compound, space group, method, remark, result
cubic Ba2 Ir1 Mg1 O6, "Fm-3m, #225", HSE06 hybrid DFT, with a line 98% as strong at 606 cm⁻¹, wavenumber of the most intense infrared band calculated with HSE06 275 cm^-1
cubic O1 S15 Sn4 Sr12, "I-43m, #217", HSE06 hybrid DFT, with a line 83% as strong at 172 cm⁻¹, wavenumber of the most intense infrared band calculated with HSE06 200 cm^-1
monoclinic Cu3 O6 Ti2, "C2/m, #12", HSE06 hybrid DFT, -, "wavenumber of the most intense infrared band calculated with HSE06 228 cm^-1; integrated molar absorption coefficient of the strongest IR line at the HSE06 level 4510 km/mol per formula unit; total IR intensity per unit volume (HSE06) 76.83 km/mol per Å³; HSE06 intensity of the strongest IR band as a share of the total IR intensity 42 %; highest zone-centre vibrational wavenumber from HSE06, excluding the LO shift 753 cm^-1"
Cu2HfO3, P63cm, HSE06 hybrid DFT, with a line 81% as strong at 616 cm⁻¹, wavenumber of the most intense infrared band calculated with HSE06 312 cm^-1
rhombohedral S4 Sn1 Sr3, "R-3m, #166", HSE06 hybrid DFT, with a line 80% as strong at 184 cm⁻¹, wavenumber of the most intense infrared band calculated with HSE06 145 cm^-1
orthorhombic Ag1 Ba1 H2 In1 P2 Sr1, "Pmna, #53", HSE06 hybrid DFT, -, "wavenumber of the most intense infrared band calculated with HSE06 839 cm^-1; integrated molar absorption coefficient of the strongest IR line at the HSE06 level 4707 km/mol per formula unit; total IR intensity per unit volume (HSE06) 74.34 km/mol per Å³; HSE06 intensity of the strongest IR band as a share of the total IR intensity 38 %; highest zone-centre vibrational wavenumber from HSE06, excluding the LO shift 936 cm^-1"
orthorhombic Al1 La1 Sc2 Te6, "Cmc21, #36", HSE06 hybrid DFT, -, "wavenumber of the most intense infrared band calculated with HSE06 188 cm^-1; integrated molar absorption coefficient of the strongest IR line at the HSE06 level 1465 km/mol per formula unit; total IR intensity per unit volume (HSE06) 13.38 km/mol per Å³; HSE06 intensity of the strongest IR band as a share of the total IR intensity 33 %; highest zone-centre vibrational wavenumber from HSE06, excluding the LO shift 288 cm^-1"
orthorhombic Ce1 O4 Sr2, "Pnma, #62", HSE06 hybrid DFT, with a line 98% as strong at 246 cm⁻¹, wavenumber of the most intense infrared band calculated with HSE06 214 cm^-1
Be3I4Br2, Pna21, HSE06+D3, -, "wavenumber of the most intense infrared band calculated with HSE06 422 cm^-1; integrated molar absorption coefficient of the strongest IR line at the HSE06 level 1492 km/mol per formula unit; total IR intensity per unit volume (HSE06) 10.69 km/mol per Å³; HSE06 intensity of the strongest IR band as a share of the total IR intensity 51 %; highest zone-centre vibrational wavenumber from HSE06, excluding the LO shift 567 cm^-1"
YScO3, R-3, HSE06+D3, with a line 97% as strong at 405 cm⁻¹, wavenumber of the most intense infrared band calculated with HSE06 320 cm^-1
Ni3V2O8, Cmce, HSE06 hybrid DFT, with a line 85% as strong at 661 cm⁻¹, wavenumber of the most intense infrared band calculated with HSE06 807 cm^-1
orthorhombic Ir1 La1 Sc2 Te6, "Cmc21, #36", HSE06 hybrid DFT, -, "wavenumber of the most intense infrared band calculated with HSE06 200 cm^-1; integrated molar absorption coefficient of the strongest IR line at the HSE06 level 1140 km/mol per formula unit; total IR intensity per unit volume (HSE06) 9.82 km/mol per Å³; HSE06 intensity of the strongest IR band as a share of the total IR intensity 35 %; highest zone-centre vibrational wavenumber from HSE06, excluding the LO shift 238 cm^-1"
Ca6HfS8, Fm-3m, HSE06 hybrid DFT, with a line 88% as strong at 245 cm⁻¹, wavenumber of the most intense infrared band calculated with HSE06 210 cm^-1